1. HgZn3Se2Te2 in P3m1, In substituting for Zn (next to 4 Se), 1 in 12: PBEsol substitution energy 0.86 eV
2. Ru2NiCu in P4/mmm, tetragonal, Mn_Cu, site fraction 1/9: SevenNet-0 (machine-learned potential) substitution energy -0.17 eV
3. stannite Cu2CdSiTe4 in I-42m, tetragonal, Sc_Cd, site fraction 1/4: PBEsol (remark: doubtful) substitution energy -0.68 eV
4. Mg2SiO4 in Cmc21, Ir substituting for Mg (4-fold site), 1 in 12: HSE06 (remark: doubtful: it includes the strain energy of another functional's geometry) substitution energy 6.97 eV
5. RbCl in R3m, rhombohedral, Sr_Rb (site 1 of 2), site fraction 1/14: BEEF-vdW (remark: doubtful: it includes the strain energy of another functional's geometry) substitution energy 0.76 eV
6. Ni3In in P63/mmc, Al substituting for In, 1 in 6: r2SCAN substitution energy -1.14 eV
7. ilmenite-type LiNbO3 in R-3, rhombohedral, Ba_Nb, site fraction 1/8: SOGGA (remark: doubtful: it includes the strain energy of another functional's geometry) substitution energy 7.84 eV
8. alpha-PbO2-type GeO2, vanadium dopant on a germanium site, site fraction 1/8: WC (remark: doubtful: it includes the strain energy of another functional's geometry) substitution energy -2.52 eV
9. Ba2Au4Ga3Sb in P-4m2, tetragonal, Ge_Sb, site fraction 1/4: N12 (remark: doubtful: it includes the strain energy of another functional's geometry) substitution energy 0.22 eV
10. RuB in P-6m2, hexagonal, Mo_Ru, site fraction 1/18: PBEsol substitution energy 0.72 eV
11. Sn3Ge4S3Se4 in Cm, Al substituting for Ge (site 2 of 4), 1 in 12: LDA (remark: doubtful: it includes the strain energy of another functional's geometry) substitution energy -0.44 eV
12. TiCoSi in P-62m, Ag substituting for Co, 1 in 9: r2SCAN substitution energy 1.70 eV
13. YRh2GaSi in P4/nmm, tetragonal, Hf_Y, site fraction 1/8: vdW-DF3-opt2 (remark: doubtful: it includes the strain energy of another functional's geometry) substitution energy 0.96 eV
14. Ti4P3 in I-43d, cubic, Se_P, site fraction 1/12: LDA (remark: doubtful: it includes the strain energy of another functional's geometry) substitution energy 0.81 eV
15. B1 GaN, Ca_Ga, site fraction 1/16: PET-OMat-S (machine-learned potential) substitution energy -0.97 eV
16. Hf2Ta4C5 in C2/m, monoclinic, N_C (next to 6 Hf), site fraction 1/15: rev-vdW-DF2 (remark: doubtful: it includes the strain energy of another functional's geometry) substitution energy -1.96 eV
17. Y2Pt4Ga3Si in P-4m2, tetragonal, Pb_Si, site fraction 1/4: optB88-vdW (remark: doubtful: it includes the strain energy of another functional's geometry) substitution energy 1.92 eV
18. Ga7P4As3 in Cm, monoclinic, Mg_Ga (site 7 of 7), site fraction 1/14: optB86b-vdW (remark: doubtful: it includes the strain energy of another functional's geometry) substitution energy 0.43 eV
19. K2SrCd2O4 in C2/m, Rb substituting for K, 1 in 6: PET-OMat-S+D3(BJ) (machine-learned potential) substitution energy 0.19 eV
20. GaSn2Sb in I-42d, tetragonal, In_Ga, site fraction 1/8: r2SCAN substitution energy 0.19 eV
21. ordered In0.8Ga0.2P0.4As0.6 in P1, triclinic, Sn_P (next to 1 Ga and 3 In), site fraction 1/6: r2SCAN+rVV10 (remark: doubtful) substitution energy 1.76 eV
22. Mg3Pd4Sb in R-3m, Bi substituting for Sb, 1 in 4: PET-MAD-S 1.6 (machine-learned potential) substitution energy 0.79 eV
23. BeHgS2 in P-4m2, tetragonal, Al_Hg, site fraction 1/8: r2SCAN substitution energy -0.96 eV
24. Ni3InSn2 in P6/mmm, hexagonal, Mg_In, site fraction 1/6: r2SCAN substitution energy 0.05 eV
25. CaMg5Sc4 in P4/mmm, tetragonal, La_Sc (next to 8 Mg and 6 Sc), site fraction 1/16: PET-OMat-S (machine-learned potential) substitution energy 0.08 eV
26. Mg3BN3 in P4/mmm, tetragonal, Ni_B, site fraction 1/4: PBEsol substitution energy 3.09 eV
27. SrAl12 in C2/m, monoclinic, Zn_Al (site 3 of 3), site fraction 1/24: r2SCAN substitution energy -0.03 eV
28. Pt2Si in I4/mmm, Mn substituting for Pt, 1 in 16: HSE06 substitution energy 2.45 eV
29. MgPt2In in P4/mmm, tetragonal, Pb_In, site fraction 1/8: r2SCAN substitution energy 1.45 eV
30. Ca2Cu3Ga2 in C2/m, monoclinic, Zn_Ga, site fraction 1/8: optB88-vdW (remark: doubtful: it includes the strain energy of another functional's geometry) substitution energy 0.25 eV
31. Ga4NP2As in Pm, monoclinic, Se_N, site fraction 1/4: LDA (remark: doubtful: it includes the strain energy of another functional's geometry) substitution energy -0.30 eV
32. ordered CsNa0.5Li1.5As in Pm, monoclinic, Sr_Na, site fraction 1/4: HSE06 substitution energy 0.18 eV